DFT results

Task: estimate the DFT (r2SCAN) result for Ba2RhAuGa [P4/nmm, tetragonal].
Answer: states at the Fermi level 0.45 per eV per atom